First-principles data

Compound & Space group & System & Functional & E_vac − E_F [eV] \\
\hline
(3 1 -1) Pd6Pt3Ga surface & P2_1/m, #11 & - & r2SCAN & 5.23 \\
Mn2Pd4InSn & R-3m & (11-20) surface & r2SCAN & 4.44 \\
(0 1 1) Sc12Cu5In surface & Immm, #71 & - & r2SCAN & 3.80 \\
(0 2 1) Ca2Cu2Si surface & C2/c, #15 & - & r2SCAN & 3.13 \\
(0 1 3) Ca3Au3In surface & Pnma, #62 & - & PBEsol & 3.37 \\
Sc3Cu2Ga & P-3m1 & (01-14) surface & r2SCAN+rVV10 & 3.90 \\
Zr3SiN & Cmcm & (132) surface & r2SCAN & 3.49 \\
(10-13) ZrMoN2 surface & P6_3/mmc, #194 & - & r2SCAN & 3.23 \\
(1 1 2) MgRhSi surface & Pnma, #62 & - & r2SCAN & 4.25 \\
(0001) Ge3Te4 surface & R-3m, #166 & - & r2SCAN+D4 & 4.89 \\
(1 1 1) ScSi3 surface & Cmcm, #63 & - & r2SCAN & 3.97 \\
Cu2ZrSn & P63/mmc & (10-11) surface & PBEsol & 4.11 \\
(1 1 0) LaRhGe3 surface & I4mm, #107 & - & r2SCAN & 3.96 \\
(3 3 1) Heusler Co2FeGe surface & - & - & r2SCAN & 4.27 \\
(1 3 1) Hf2Ga3Al surface & Cmmm, #65 & - & r2SCAN & 4.30 \\
(1 1 0) CaRh2Sn surface & Fm-3m, #225 & - & r2SCAN & 3.52 \\